Calculated properties

We ran r2SCAN ΔSCF on r2SCAN+rVV10 geometries on a surface Ru atom (bonded to 2 O and 9 Ru, and to Ti of the adsorbate; 1.3 Å below the adsorbate-free surface's top heavy atom) beside the adsorbed product of the step TiCl4 → TiCl3* + Cl* on Ru(0001), with a quarter layer of O in hcp hollows (2×2) (coverage 0.99 per nm²) (remark: its lab check passed, but had no case like this; the product may have lower forms) and found that its Ru 3d5/2 binding energy (referenced to the Fermi level, calibrated to one measured line) is 279.96 eV, its EB(Ru 3d5/2) − EB(substrate Ru 3d5/2) is -0.04 eV, its initial-state contribution to the Ru 3d5/2 core-level shift relative to the substrate peak is 0.02 eV and its screening component of the substrate-referenced ruthenium 3d5/2 binding-energy shift is -0.06 eV.
We ran r2SCAN ΔSCF on r2SCAN+rVV10 geometries on a surface Ru atom (bonded to 2 H, 6 Al and 4 Ru, and to B of the adsorbate; 0.3 Å above the adsorbate-free surface's top heavy atom) beside intact adsorbed B2H6 on clean RuAl(110) surface (coverage 1.00 per nm²) (remark: its lab check passed, but had no case like this; its calibration, in a metal, may not carry over; at best metastable, as a reacted form is lower) and found that its Ru 3d5/2 binding energy (referenced to the Fermi level, calibrated to one measured line) is 279.13 eV.